DFT results

Q: What does r2SCAN on HSE06 geometries give for a Mn dopant on a Ga site next to a Mg dopant on a Ga site in wurtzite GaN (charge +1, spin 1, about Cs symmetry, nucleus: Mn with 4 N at 1.76 to 1.82 Å, part of the defect and with the most spin) (remark: transition-metal guests' couplings missed their lab check; the orbital term is left out, and may be large)?
A: The ⁵⁵Mn isotropic hyperfine coupling constant is -57.8 MHz and the uniaxial hyperfine parameter b of manganese-55 (defined by A∥ = a + 2b) is 10.6 MHz.